First-principles data

KLiNbBr6 (C2/c) | r2SCAN+rVV10 | formation energy -1.4 eV atom⁻¹
WMoCo (Fddd) | r2SCAN | theoretical bandgap energy 0.0 eV
MoNi4Pt4 (I4/mmm) | r2SCAN | magnetisation μ0M 0.26 T | degree of spin polarisation at the Fermi energy -30 %
FrF2 (I4/mmm) | HSE06 | theoretical bandgap energy 4.2 eV
Cs4RbReO6 (C2/m) | r2SCAN | occupation n_5p per Cs atom 5.9 | centroid of the occupied Cs 5p PDOS (E_VBM = 0) -7.82 eV | occupation n_4p per Rb atom 6.0 | centroid of the occupied Rb 4p PDOS (E_VBM = 0) -10.72 eV | occupation n_5d per Re atom 3.9 | centroid of the occupied Re 5d PDOS (E_VBM = 0) -4.10 eV
MnRhPtZn (F-43m) | r2SCAN | mean Mn Bader volume 9.9 Å^3 | mean Rh Bader volume 16.5 Å^3 | mean Pt Bader volume 19.2 Å^3 | mean Zn Bader volume 10.4 Å^3
Mg2TeS4 (Fdd2) | r2SCAN | electron effective mass along [010] 0.32 mₑ | electron effective mass me* along the a direction 0.41 mₑ | effective electron mass in the c direction 0.79 mₑ
CsAuPSe2S (C2/m) | r2SCAN+rVV10 | electron effective mass along [010] 0.21 mₑ | me* (3° from [001]) 0.55 mₑ | effective electron mass at 3° to the a* axis 2.6 mₑ
Ba3Sr2Au3 (Cm) | r2SCAN | theoretical bandgap energy 0.0 eV
W3MoTe2Se6 (P-6m2) | r2SCAN+rVV10 | formation energy relative to the convex hull 26 meV atom⁻¹ | atomization energy per atom 4.88 eV atom⁻¹ | ρ_calc 8.73 g/cm3 | ΔHf (incl. SOC) -0.491 eV atom⁻¹
SrZn3Sn2 (C2/m) | r2SCAN | formation energy -0.2 eV atom⁻¹
YMgAgCd (F-43m) | r2SCAN | intensity reflection coefficient at 450 nm 44 % | intensity reflection coefficient at 550 nm 31 % | intensity reflection coefficient at 633 nm 49 % | intensity reflection coefficient at 650 nm 55 %
magnesium zirconate (Pnma) | r2SCAN shifted to the HSE06 gap | refractive index at 589 nm for light polarized along a 2.02 | index of refraction along b at a wavelength of 589 nm 1.98 | refractive index at 589 nm for light polarized along c 2.02
CsRbCa2Sb2 (P4mm) | r2SCAN+rVV10 | occupation n_5p per Sb atom 4.9 | centroid of the occupied Sb 5p PDOS (E_VBM = 0) -0.50 eV
Ni2RuCu (P4/mmm) | r2SCAN | plasma energy ħω_p 5.54 eV | rms Fermi velocity ⟨v_F²⟩^(1/2) 4.24 ×10⁵ m/s | resistivity–mean free path product (ρλ) 7.76 ×10⁻¹⁶ Ω m² | minimum plasma energy ħω_p 4.28 eV | ωp,max 6.07 eV | figure of merit ρλ along the optimal transport axis 6.50 ×10⁻¹⁶ Ω m²
Tl3PS4 (Pnma) | r2SCAN+rVV10 | valence-band separation Ev1 − Ev2 0.00 eV